DFT results

Calculations on the reaction IrCl(CO)3* → IrCl(CO)2* + CO* on Ir(111) precovered with 11.6 Al per nm² (1.03 nm² cell) with harmonic transition-state theory on optB88-vdW//rev-vdW-DF2 (remark: the same calculation in rev-vdW-DF2 missed its lab check on clean surfaces' barriers; the search may have missed a lower arrangement of the layer; the path may rise further; only an estimate, as no saddle converged; may be too fast, as any rise to the separated fragments isn't counted; further bonds break past the saddle) yield a log10 of the reactive sticking probability at 300 °C of -5.1.
With transition-state theory on r²SCAN+rVV10, we obtain for the ligand transfer F* + AlCl(CH3)2 → Cl* + AlF(CH3)2, which hands Cl to a top La atom (originally bonded to 9 F; already with 2 Cl in place of as many F) on LaF3(0001) (1.33 nm² cell) (remark: this method missed its lab check on barriers; a higher saddle may lie on the way; a lower path may exist; the products lie above the transition state; the saddle may be that of another motion) a log10 of the unimolecular rate constant in s⁻¹ at 150 °C, adsorbed state to transition state of 5.5, a log10 of the unimolecular rate constant in s⁻¹ at 250 °C, adsorbed state to transition state of 6.9 and a log10 of the unimolecular rate constant in s⁻¹ at 350 °C, adsorbed state to transition state of 7.8.
With HSE06 on r²SCAN geometries, we obtain for an O atom (bonded to 2 In and 2 Zn; 3.10 Å from the defect) at an O vacancy with one H 3.9 Å away (charge -1; as H on metal; the missing O was bonded to 2 Ga and 1 Zn; the metals nearest to the vacant site are Ga at 1.3 Å, Ga at 2.1 Å, In at 2.1 Å, Ga at 3.3 Å and Ga at 3.4 Å) in amorphous indium gallium zinc oxide with an atomic ratio of In:Ga:Zn = 1:2:1 (remark: such values missed their lab check; a learned potential made the glass; metals trap two of the electrons, and in HSE06 such forms are almost never as stable as charge +1) a ¹⁷O QCC (C_Q) of 4.26 MHz.
Calculations on a C atom (in C4H9S; bonded to 3 H and C) of reacted BuSH (split into C4H9S (on Si) and H (on Si)) on clean NiSi(010) slab (Miller indices referred to the Pnma cell with b shortest) (θ = 0.89 nm⁻²) with r²SCAN ΔSCF on r²SCAN+rVV10 geometries (remark: its lab check passed, but had no case like this; the thin slab distorts; the surface is metastable, as it has a lower form; other products may be lower; the hole is probably overscreened in this small cell) yield a BE(C 1s) relative to the Fermi edge with single-line experimental calibration of 285.07 eV.
Calculations on Hf<sub>Al</sub> in theta-alumina (Al site, CN = 6 (O), d<sub>avg</sub> = 1.93 Å, M = 0 μB (q = +1), 1 μB (q = 0)) with HSE06 + one-dimensional multiphonon theory (remark: from an extrapolated curve; near or past the s-wave limit, so it only shows fast capture; such values missed their lab check badly, and real capture can be far faster) yield an electron-capture cross section of the +1 charge state at room temperature, direct multiphonon process of 2.9e-13 cm², an electron-capture cross section of the +1 charge state at 150 K, direct multiphonon process of 5e-13 cm², an electron-capture cross section of the +1 charge state at 450 K, direct multiphonon process of 2.2e-13 cm², a direct multiphonon electron capture coefficient at room temperature for the defect in charge state +1 of 5.5e-06 cm³/s and an apparent activation energy for thermally activated electron capture, from σ<sub>n</sub>(T) near 300 K, capture at charge +1 of -0.02 eV.
Calculations on the (P<sub>Si</sub> + P<sub>Si</sub>) complex in disilicon dinitride oxide in Cmc2<sub>1</sub> (charge -1, spin 1/2, about C1 symmetry, nucleus: N with 2 Si at 1.71 to 1.74 Å and 1 P at 1.73 Å, 1.73 Å from the atom with the most spin) with r²SCAN on HSE06 geometries (remark: this charge is never the stable one; in a test radical the isotropic part was over 25% off the all-electron value) yield a ¹⁴N isotropic hyperfine coupling constant of 5.09 MHz and a ¹⁴N anisotropic hyperfine constant b (A∥ = a + 2b) of 3.22 MHz.
Calculations on interstitial Be in TiSi2 in Cmcm with RPBE on r²SCAN geometries (remark: not checked against measurements) yield a solution energy of Be relative to bulk Be of 1.58 eV.
Calculations on an F-decorated N vacancy near the interface of Al<sub>0.25</sub>Ga<sub>0.75</sub>N grown pseudomorphically on GaN(0001) (1.0 Å into the Al0.25Ga0.75N from interface 1, the Ga face, (0001), of GaN against Al0.25Ga0.75N) with DFT-r2SCAN (remark: one site in one model; not checked against measurements) yield a passivation energy ΔE<sub>pass</sub> w.r.t. molecular F<sub>2</sub> at E<sub>F</sub> − E<sub>VBM</sub> = E<sub>g</sub>/2 in GaN (< 0 if exothermic) of -4.31 eV and a passivation reaction energy (negative if exothermic) from HF, releasing 1/2 H<sub>2</sub>, Fermi level at mid-gap of GaN of -1.50 eV.
Calculations on an O atom (bonded to 1 Ga and 3 Zn; 2.79 Å from the defect) at interstitial H (charge +1; as a hydroxyl; nearest metals In at 2.4 Å, Zn at 2.4 Å, Zn at 2.5 Å, Zn at 2.6 Å and Zn at 2.7 Å) in amorphous indium gallium zinc oxide with an atomic ratio of In:Ga:Zn = 2:1:3 with HSE06 on r²SCAN geometries (remark: such values missed their lab check; a learned potential made the glass; the sign means little, as η is near 1) yield a ¹⁷O QCC (C_Q) of -3.02 MHz.
With PBEsol on r²SCAN geometries, we obtain for interstitial Ag (Ag<sub>i</sub>) diffusion in tantalum in P4<sub>2</sub>/mnm (remark: not checked against measurements; a lower path may be missing) a solution energy at the highest saddle point, relative to bulk Ag of 5.18 eV.
Calculations on an N atom (in C8H25HfN4; bonded to H, 2 C and Hf) of reacted Hf(NMe2)4 (split into C6H18HfN3 (on O) and C2H7N (with H from the slab, with no bond to the surface)) on AlN(10-10) with one OH adsorbed at each top-layer Al site and one H at each top-layer N site (θ = 1.08 nm⁻²) with PBEsol ΔSCF on r²SCAN+rVV10 geometries (remark: its lab check passed, but had no case like this; the surface is metastable, as it has a lower form; other products may be lower) yield a N 1s core ionization energy (relative to the vacuum level of the surface with no adsorbate, calibrated using one experimental peak) of 404.18 eV and a N 1s binding energy shift relative to the substrate peak of 2.31 eV.
With r²SCAN on HSE06 geometries, we obtain for the (F<sub>i</sub> + v<sub>Ge</sub>) complex in diamond-cubic germanium in Fd-3m (at the measured lattice, charge 0, spin 1/2, about Cs symmetry, nucleus: F with 1 Ge at 1.81 Å, part of the defect, 2.8 Å from the atom with the most spin) (remark: sensitive to the k-mesh) a local spin population from Voronoi analysis of 0.041 electrons.
Calculations on the aqueous cleavage of the Al-N bond of Al(OH)F(H2O)-NHAl(OH)2(H2O) (a cluster model of AlN) by OH⁻ (3 further explicit waters, etchant at 1 mol/L, hydrolysis) with ωB97M-V/C-PCM//B3LYP-D4 (remark: this method missed its lab check; the metal has fewer neighbors than in many solids, so may react far more easily than its film; the metal may hold too few waters; ωB97M-V's barriers on metals are below measured ones; forms with a further bridge, which can be much lower, were left out) yield an activation free energy at 25 °C (largest rise from the reactants or any earlier minimum) of 35.0 kJ/mol and a log10 of the Eyring rate constant per bond (s⁻¹) at 25 °C and 1 M etchant of 6.7.
Calculations on monolayer HfSe2 on a polar monolayer of CuBiP2Se6 (√3×√3 on 1×1 cells, rotated by 30°, the polar layer strained to fit, the polar layer's dipole away from HfSe2, which lies on its side without the Cu) with r²SCAN+rVV10 (remark: not checked against measurements) yield a VB offset (positive when the HfSe<sub>2</sub> edge lies above the polar layer's) of 0.084 eV, an E<sub>V</sub> − E<sub>vac</sub> for HfSe<sub>2</sub> (E<sub>vac</sub> taken beneath the polar layer) of -5.550 eV, an E<sub>CBM</sub>(HfSe<sub>2</sub>) − E<sub>CBM</sub>(polar layer) of -0.711 eV and an E<sub>C</sub> of HfSe<sub>2</sub> relative to E<sub>vac</sub> on the polar-layer side of the stack of -4.601 eV.
Calculations on AlAs (space group F-43m) doped with Cd to 1.4×10²¹ cm⁻³ (6.25% substitution of Al) (periodic dopants in charge state q = 0, undoped lattice parameters from r2SCAN, w/o SOC) with TASK on r²SCAN geometries (remark: not checked against measurements) yield a penetration of the Fermi level into the valence band of 0.178 eV and an E<sub>CBM</sub> − E<sub>F</sub> of 2.519 eV.
With r²SCAN on HSE06 geometries, we obtain for F on O's site next to Sc on Mg's site in MgO in Fm-3m (charge 0, spin 1, about Cs symmetry, nucleus: O with 6 Mg at 2.06 to 2.14 Å, 3.62 Å from the atom with the most spin) (remark: the ground state is unsure; in a test radical the isotropic part was over 25% off the all-electron value) a Fermi contact hyperfine coupling a<sub>iso</sub> of ¹⁷O of -47.6 MHz and an anisotropic part b of the ¹⁷O hyperfine interaction (A∥ = a<sub>iso</sub> + 2b) of -2.91 MHz.